DFT results

Crystal; Space group; System; Theory; Remark; Work function [eV]
CaC12; P6/mmm; nanosheet, 3 layers thick; r2SCAN+D3(BJ); -; 3.5
Sc4TiIr5 (110) surface; P4/mmm; t_film = 8.7 Å; DFT (LDA); -; 4.0
Ni3CuAl2 (110) surface; P4/mmm; t_film = 8.2 Å; DFT (LDA); -; 5.0
Mg2YAs2; -; (11-20) surface slab, ≈11-Å-thick layer with the outermost Mg substituted by Al, indices in the ordered crystal's lattice basis; TASK; -; 3.8
RhNi4 (110) surface; I4/mmm; t_film = 5.4 Å; DFT-PBEsol; -; 5.0
BaPt2In (11-20) surface; R-3m; t_film = 6.9 Å; DFT-PBEsol; doubtful; 3.7
Hf4CuZn; P4/mcc; (101) surface, 3.9 Å film; DFT-PBEsol; -; 3.9
FeTi2Si2 (100) surface; P4/mbm; t_film = 9.0 Å; DFT-PBEsol; -; 4.3
Zr3MnAl3Si2 (10-10) surface; P-62m; t_film = 11.4 Å; r2SCAN+rVV10; -; 3.7
SrAuP (11-20) surface; P-6m2; t_film = 10.6 Å; MS1; -; 3.4
Ru5Pt4 (001) surface; I4/mmm; t_film = 5.7 Å; DFT-PBEsol; -; 5.2
TiTaO4; -; (010) surface slab, slab thickness of about 11 Å, surface indexed in the ordered cell; DFT-r2SCAN; -; 4.1
V3C; -; (100) surface slab, film thickness ~8 Å; DFT-r2SCAN; -; 4.4
Ti4Nb2Mo; -; (001) film, about 12 Å thick ({11-20} on the underlying hexagonal axes), with Ta for the outermost Nb; v2-sregTM; -; 4.1
TaW3Si8 (001) surface; C2/m; t_film = 11.9 Å; DFT-PBEsol; -; 4.4
Sc5Pd4Zn; P4/mmm; (110) surface, 4.6 Å film; r2SCAN+rVV10; -; 3.6